Simulation summary

When a vanadium atom occupying a Ga lattice site in beta-Ga2O3 (octahedrally coordinated Ga site, q = +2, defect density 1e20 cm⁻³, without phonon-carrier scattering) is calculated with HSE06 (partly with r2SCAN force constants) + T-matrix and Boltzmann transport (remark: the same calculation in r2SCAN missed its lab check on dopants that give free carriers; the defect's scattering is probably a little low; the change in the bonds probably reaches beyond the atoms calculated), the mean phonon-defect scattering rate (1.5 THz) is 9.0 ns⁻¹, the mean phonon-defect scattering rate (2 THz) is 42 ns⁻¹, the mean phonon-defect scattering rate (3 THz) is 140 ns⁻¹, the mean phonon-defect scattering rate (4 THz) is 91 ns⁻¹ and the mean phonon-defect scattering rate (6 THz) is 72 ns⁻¹. When Fe_i in AlSb (q = +1, S = 3/2, without phonon–carrier scattering, n_def = 1×10²⁰ cm⁻³) is calculated with PBEsol (partly with r2SCAN force constants) + T-matrix and Boltzmann transport (remark: the same calculation in r2SCAN missed its lab check on dopants that give free carriers; the defect's scattering is probably a little low; leaves out scattering by the defect's spin or reorientation; sensitive to a small gap between the defect's levels), the mean phonon-defect scattering rate (0.5 THz) is 0.12 ns⁻¹, the mean phonon-defect scattering rate (1 THz) is 5.0 ns⁻¹, the mean phonon-defect scattering rate (1.5 THz) is 63 ns⁻¹, the mean phonon-defect scattering rate (2 THz) is 40 ns⁻¹ and the mean phonon-defect scattering rate (3 THz) is 21 ns⁻¹. We ran PBEsol (partly with r2SCAN force constants) + T-matrix and Boltzmann transport on Mo on In's site in bixbyite In2O3 (space group Ia-3) (C2-symmetric In site, charge +2, 1 unpaired electron, no free-carrier scattering, 1e20 defects/cm³) (remark: the same calculation in r2SCAN missed its lab check on dopants that give free carriers; the defect's scattering is probably a little low; leaves out scattering by the defect's spin or reorientation; the force constants are rough; sensitive to a small gap between the defect's levels) and found that its mean phonon-defect scattering rate (0.5 THz) is 0.038 ns⁻¹, its mean phonon-defect scattering rate (1 THz) is 0.61 ns⁻¹, its mean phonon-defect scattering rate (1.5 THz) is 3.1 ns⁻¹, its mean phonon-defect scattering rate (2 THz) is 12 ns⁻¹, its mean phonon-defect scattering rate (3 THz) is 75 ns⁻¹ and its mean phonon-defect scattering rate (4 THz) is 77 ns⁻¹. We ran PBEsol (partly with r2SCAN force constants) + T-matrix and Boltzmann transport on Fe_i in ZnSe (q = +1, S = 3/2, without phonon–carrier scattering, n_def = 1×10²⁰ cm⁻³) (remark: the same calculation in r2SCAN missed its lab check on dopants that give free carriers; the defect's scattering is probably a little low; leaves out scattering by the defect's spin or reorientation) and found that its mean phonon-defect scattering rate (0.5 THz) is 0.21 ns⁻¹, its mean phonon-defect scattering rate (1 THz) is 11 ns⁻¹, its mean phonon-defect scattering rate (1.5 THz) is 66 ns⁻¹, its mean phonon-defect scattering rate (2 THz) is 49 ns⁻¹ and its mean phonon-defect scattering rate (3 THz) is 43 ns⁻¹.